Simulation summary

formula  symmetry  system  theory  remark  result
Sc4GaTe2Se  P2/m  neutral Te_i, supercell of 32 atoms  DFT-r2SCAN  -  largest shift of a host atom 2.510 Å
RbCrC2O6  R-3  -  mTASK  -  largest spin moment on one atom 3.129 μB
Ti5NbAl6  Immm  -  r²SCAN+D3(BJ)  -  density of states within about 0.4 eV of the Fermi level 0.710 states/eV per atom
CaFe3O4  Pm-3m  -  DFT-PBEsol  -  volume 10 Å³/atom
C40 NbSi2  P6_222  Sc_Nb, doped with 16.7% scandium  SCAN  -  density of states within about 0.4 eV of the Fermi level 0.255 states/eV per atom
ordered CdS0.2Te0.8  I-4m2  neutral V_Cd (site 2 of 3), supercell of 30 atoms  DFT-r2SCAN  -  mean outward shift of the defect site's first shell of neighbours -0.256 Å; largest shift of a host atom 0.269 Å
FeCo7Pt8  C2/m  Pd_Pt (site 4 of 4), substitution level 1/24  DFT-PBEsol  -  lattice constant a 8.254 Å; lattice constant b 3.767 Å; lattice constant c 13.45 Å; mean distance from the doped site to its 12 nearest neighbours 2.638 Å; change in volume per atom -0.139 %
NbFeP  Pnma  -  MACE-MPA-0 (machine-learned potential)  -  shear modulus (Hill average) 130.8 GPa; Young's modulus (Hill average) 338.5 GPa; Poisson's ratio (Hill average) 0.294; longitudinal speed of sound in a polycrystal 7.611 km/s; transverse speed of sound in a polycrystal 4.109 km/s; elastic Debye temperature 583.1 K
pyrite PtN2  -  Mn_Pt, doped with 12.5% manganese  r²SCAN+SOC  -  net spin moment of the cell 3 μB; largest spin moment on one atom 3.196 μB; largest orbital moment on one atom, in size 0.005 μB
Fe3Pd3PtNi2  Cm  -  optB88-vdW  -  magnetic moment 1.3 μB/atom
stannite Cu2ZnGeTe4  -  Hg_Cu, substitution level 1/8  DFT-PBEsol  -  substitution energy 0.3 eV
Ta3Nb3AsP5  Cm  neutral V_P (next to 2 Nb and 4 Ta), relative to the pure elements, supercell of 36 atoms  DFT-PBEsol  doubtful  formation energy 4.5 eV
MgCu2In2S5  Cm  (010) surface, 7.9 Å film  DFT-HSE06  -  electron affinity 4.0 eV
ordered InSe0.25S0.75  P1  -  r²SCAN+D4  doubtful: it includes the strain energy of another functional's geometry  formation energy -0.7 eV/atom
Cu2CdSnS2Se2  Fmm2  Te_Se, substitution level 1/8  DFT (LDA)  doubtful: it includes the strain energy of another functional's geometry  substitution energy 0.6 eV
SrNi4O8  R-3m  -  WC  -  density of states within about 0.4 eV of the Fermi level 0.641 states/eV per atom; spin polarisation near the Fermi level 41.21 %; largest spin moment on one atom 1.080 μB
WPd12Sn3  P4/mmm  -  DFT-PBEsol  -  density of states within about 0.4 eV of the Fermi level 0.504 states/eV per atom
Zn4In4PO9  R3m  middle pair  PBEsol+D3(BJ)  doubtful: it includes the strain energy of another functional's geometry  interaction energy of the pair (negative for attraction) 2.300 eV
NaLiZnTe2(11-20) surface  P3m1  film thickness 8.8 Å  DFT-PBEsol  -  calculated band gap 1.9 eV
CaGaAl2(001) surface  Pnma  film thickness 11.3 Å  r²SCAN+rVV10  doubtful  density of states within about 0.2 eV of the Fermi level 0.395 states/eV per atom
YCo2Si2  I4/mmm  -  DFT-PBEsol  -  volume 14 Å³/atom
Ag7AuAlGeSb  Cm  -  DFT-HSE06  -  formation energy 0.0 eV/atom
MoTlOCl4  C2  ultrathin sheet, 2L  DFT-HSE06  -  magnetic moment 0.1 μB/atom
Rb2KCoH6  Fm-3m  Ca_Rb, substitution level 1/8  DFT-HSE06  doubtful: it includes the strain energy of another functional's geometry  substitution energy 1.0 eV